First-principles data

- fluorite-type cobalt disilicide, Ni$_{\mathrm{Si}}$ defect, site fraction 1/32: r²SCAN a 5.315 Å, mean dopant-site bond length (CN = 4) 2.301 Å, lattice volume change on a per-atom basis -0.011 %
- Ba$_2$CuZnO$_4$ [P4/mmm], Li$_{\mathrm{Cu}}$ defect, site fraction 1/4: r²SCAN a 3.880 Å, lattice parameter c 9.242 Å, mean dopant-site bond length (CN = 4) 2.027 Å, lattice volume change on a per-atom basis -0.507 %
- AlB2-type zirconium diboride, Al$_{\mathrm{Zr}}$ defect, site fraction 1/8: GGA-PBEsol a 3.128 Å, lattice parameter c 3.507 Å, mean dopant-site bond length (CN = 12) 2.496 Å, lattice volume change on a per-atom basis -1.710 %
- L12 PtNi$_3$ [Pm$\bar{3}$m], Ir$_{\mathrm{Pt}}$ defect, site fraction 1/8: r²SCAN a 3.622 Å, mean dopant-site bond length (CN = 12) 2.545 Å, lattice volume change on a per-atom basis -0.138 %